Simulation summary

- initially clean amorphous Al2O3 after adsorption of 5.4 HF/nm², reaction HF(g) → HF(surface, split or whole), 1.11 nm^2 surface supercell: HSE06//r2SCAN+rVV10 (remark: not checked against measurements; a rebuilt layer, which a real surface needn't reach; one patch of a glass that a learned potential made; the slab may be too thin) mean ΔE_rxn from zero up to this coverage -1.58 eV, mean energy of reaction for raising the coverage from 2.7 per nm² to this value -0.99 eV
- surface of amorphous HfO2, initially clean, on which O atoms at an areal density of 7.5 nm⁻² have each been replaced with 2 Cl, reaction O(surface) + Cl2(g) → 2 Cl(surface) + 1/2 O2(g), 1.20 nm^2 surface supercell: RPBE//r2SCAN+rVV10 (remark: not checked against measurements; a rebuilt layer, which a real surface needn't reach; one patch of a glass that a learned potential made; the slab may be too thin) mean ΔE_rxn from zero up to this coverage 0.02 eV